First-principles data

[HSE06] orthorhombic RbSr2TaO5 [No. 71], (010) surface, film thickness 6.2 Å: mean distance to the nearest neighbour = 2.151 Å, distance between the film's outermost nuclei = 4.972 Å, shortest distance between two atoms = 1.913 Å
[r²SCAN] tetragonal Zr4IrGa [No. 97], (100) surface, film thickness 9.9 Å: mean distance to the nearest neighbour = 2.718 Å, distance between the film's outermost nuclei = 8.198 Å, shortest distance between two atoms = 2.572 Å
[r²SCAN] Sc5RhGa4 [P4/mmm], (110) surface, 7.0 Å film: mean distance to the nearest neighbour = 2.835 Å, distance between the film's outermost nuclei = 4.934 Å, shortest distance between two atoms = 2.608 Å
[HSE06+D3] Ca2CdI6 [C2/m], sheet, 1 layer: mean distance to the nearest neighbour = 3.075 Å, height between the outermost atoms = 3.575 Å, lattice constant a = 4.425 Å, lattice constant b = 23.06 Å
[r²SCAN] rhombohedral MgScS2 [No. 166], (10-10) surface, film thickness 10.4 Å: mean distance to the nearest neighbour = 2.510 Å, distance between the film's outermost nuclei = 9.802 Å, shortest distance between two atoms = 2.384 Å
[PBEsol] MnRhTe, thin (110)-oriented layer, ca. 11 Å thick, in the ordered crystal's own setting, outermost Mn sites occupied by Fe: mean distance to the nearest neighbour = 2.548 Å, height between the outermost atoms = 8.818 Å, distance from a replaced site to the nearest atom of the rest of the film = 2.509 Å
[HSE06] MgHg2Zn2Te5 [I-4m2], (100) surface, 6.7 Å film: mean distance to the nearest neighbour = 2.698 Å, distance between the film's outermost nuclei = 4.997 Å, shortest distance between two atoms = 2.618 Å
[PBEsol] monoclinic FePt2Ni8 [No. 12], (100) surface, film thickness 12.3 Å: mean distance to the nearest neighbour = 2.426 Å, distance between the film's outermost nuclei = 11.51 Å, shortest distance between two atoms = 2.369 Å